Sc2O3 [No. 61], (100) biaxial strain, ε_∥ = +3.6%, ε_⊥ = 0 by HSE => avg. NN distance r_NN 2.081 Å, shortest O nearest-neighbour distance 2.075 Å, maximum first-shell bond length around oxygen 2.336 Å
2H-WSe2, applied [11-20]–[1-100] shear of +3.38% by r²SCAN+rVV10 => avg. NN distance r_NN 2.521 Å, shortest Se nearest-neighbour distance 2.521 Å, maximum first-shell bond length around selenium 2.548 Å
LiCd2GaS4 [I-4], on the lattice of LiCd2GaSe4 by GGA-PBEsol => avg. NN distance r_NN 2.451 Å, ⟨d⟩ from the S site to its 4 NNs 2.550 Å
CoI2, sheet by r²SCAN => avg. NN distance r_NN 2.799 Å, thickness between the outermost atoms 3.093 Å, lattice parameter a 4.041 Å, ⟨d⟩ from the Co site to its 6 NNs 2.799 Å
Pt4Ru5 [I4/mmm], on the lattice of Ag4Ru5 by r²SCAN => avg. NN distance r_NN 2.717 Å, ⟨d⟩ from the Pt site to its 12 NNs 2.835 Å
CrInO4 [No. 164], with the lattice vectors of MoInO4 by HSE => avg. NN distance r_NN 1.798 Å, ⟨d⟩ from the Cr site to its 4 NNs 1.639 Å
SnGe2SSe5 [Cm], +2.4% biaxial strain in the (001) plane, other dimensions held by HSE06+D3 => avg. NN distance r_NN 2.531 Å, shortest Se nearest-neighbour distance 2.553 Å, maximum first-shell bond length around selenium 2.715 Å
ordered HfSnS2.5Se1.5 [No. 6], with the lattice vectors of Hf2Ti2S5Se3 by HSE06+D3 => avg. NN distance r_NN 2.542 Å, ⟨d⟩ from the Sn site to its 6 NNs 2.581 Å
CuGeSe2 [R-3m], on the lattice of SnGeSe2 by r²SCAN => avg. NN distance r_NN 2.593 Å, ⟨d⟩ from the Cu site to its 6 NNs 2.446 Å
PuAl [P4/mmm] by GGA-PBEsol (remark: doubtful) => avg. NN distance r_NN 2.923 Å
Cu2ZnPbS4 [No. 40], with the lattice vectors of Cu2ZnGeS4 by r²SCAN => avg. NN distance r_NN 2.248 Å, ⟨d⟩ from the Pb site to its 4 NNs 2.515 Å
HfSiC2 [No. 160], uniaxial [0001] strain of +2.25%, laterally clamped by r²SCAN => avg. NN distance r_NN 2.003 Å, shortest Si nearest-neighbour distance 1.907 Å, maximum first-shell bond length around silicon 2.004 Å